Within optB88-vdW on rev-vdW-DF2 geometries, an ordered monolayer of the carboxylic acid C9H18O2 (R-COOH → RCOO* + H*, R = octyl, H* on a surface anion) on bare rutile TiO2(110) (3.49 molecules per nm², 2 per cell) (remark: this kind of calculation missed its lab check; sensitive to the slab's thickness; such changes were mostly too negative) is found to have a change in work function on coating (the step in the vacuum level, with no band bending) of -1.35 eV. An ordered monolayer of the carboxylic acid C12H22O2 (R-COOH → RCOO* + H*, R = undec-10-enyl, H* on a surface anion) on clean α-Al<sub>2</sub>O<sub>3</sub>(0001) surface (3.41 molecules per nm², 2 per cell) was studied in rev-vdW-DF2 (remark: this kind of calculation missed its lab check; such changes were mostly too negative), where its change in work function on coating (the step in the vacuum level, with no band bending) equals -0.63 eV. An ordered monolayer of the sulfonic acid C12H26O3S (R-SO3H → RSO3* + ½ H2, R = dodecyl) on unmodified platinum (111) (3.75 molecules per nm², 1 per cell) was studied in rev-vdW-DF2 (remark: this kind of calculation missed its lab check; such changes were mostly too negative), where its change in work function on coating equals -0.25 eV. Within r2SCAN+rVV10 on rev-vdW-DF2 geometries, an ordered monolayer of the phosphonic acid C6H2F5O3P (R-PO(OH)2 → RPO3H* + ½ H2, R = pentafluorophenyl) on unmodified rhodium (111) (2.68 molecules per nm², 1 per cell) (remark: this kind of calculation missed its lab check; such changes were mostly too negative) is found to have a change in work function on coating of -0.48 eV. An ordered monolayer of the phosphonic acid C12H27O3P (R-PO(OH)2 → RPO3* + H2, R = dodecyl) on unmodified nickel (111) (3.21 molecules per nm², 1 per cell) was studied in rev-vdW-DF2 (remark: this kind of calculation missed its lab check; such changes were mostly too negative), where its change in work function on coating equals -0.93 eV. An ordered monolayer of the phosphonic acid C4H11O3P (R-PO(OH)2 → RPO3H* + H*, R = butyl, H* on a surface anion) on bare tetragonal SrTiO3(001), TiO2-ended (4.95 molecules per nm², 3 per cell) was studied in r2SCAN+rVV10 on rev-vdW-DF2 geometries (remark: this kind of calculation missed its lab check; such changes were mostly too negative; a proton has passed between the heads, so the equation gives their average form), where its change in work function on coating (the step in the vacuum level, with no band bending) equals -0.72 eV. Within rev-vdW-DF2, an ordered monolayer of the silanetriol C2H8O3Si (O-H* + R-Si(OH)3 → O-Si(OH)2R* + H2O, R = ethyl) on 4H-SiC(0001) surface with 1 ML OH (one per outermost Si atom) (3.49 molecules per nm², 2 per cell) (remark: this kind of calculation missed its lab check; on the hexagonally stacked one of this polytype's two terraces; such changes were mostly too negative; the silanes aren't cross-linked; the uncoated slab has two close forms, which differ in work function) is found to have a change in work function on coating (the step in the vacuum level, with no band bending) of 0.51 eV.